Calculated properties

| Crystal | Space group | System | Method | Remark | Result |
|---|---|---|---|---|---|
| Ge3SiO8 | Immm | -3.6% uniaxial strain along [100] | LDA | - | hole mass (harmonic mean over directions) 1.280 m_e; energy relative to the unstrained cell 19.32 meV/atom; uniaxial stress, positive in tension -19.69 GPa |
| Hg2Cd2S3Se | P3m1 | - | mBJ | - | hole mass (harmonic mean over directions) 0.368 m_e |
| Sc4Ga3BN8 | Pm | - | GGA-PBEsol | - | hole mass (harmonic mean over directions) 2.553 m_e |
| CaPbSn2O6 | Pmm2 | - | r²SCAN | doubtful | hole mass (harmonic mean over directions) 1.930 m_e |
| Zr$_2$BiNaO$_6$ | P4mm | - | GGA-PBE | doubtful | hole mass (harmonic mean over directions) 1.905 m_e |
| In3Ga2AlP6 | Cm | +1% uniaxial strain along [100] | r²SCAN | - | hole mass (harmonic mean over directions) 0.235 m_e; energy relative to the unstrained cell 0.875 meV/atom; uniaxial stress, positive in tension 1.323 GPa |
| MgCd2S3 | P63mc | - | r²SCAN | - | hole mass (harmonic mean over directions) 0.501 m_e |
| berlinite (aluminium orthophosphate) | P3$_1$21 | ε_[11$\bar{2}$0] = -1.5%, uniaxial | LDA | doubtful | hole mass (harmonic mean over directions) 4.796 m_e |